Formula, Case, Functional, Remark, "b(⁹¹Zr) (axial hf coupling, A∥ = a + 2b) [MHz]"
monoclinic ZrO2, "N–Sc complex (N_O–Sc_Zr), charge +1, spin 1/2, on the O site with 3 Zr at a mean 2.09 Å, about C1 symmetry, nucleus: Zr with 6 O at 2.06 to 2.27 Å and 1 N at 2.25 Å, 2.25 Å from the atom with the most spin", r²SCAN on HSE06 geometries, the isotropic part lacks core polarization; in a test radical the isotropic part was over 25% off the all-electron value, 0.81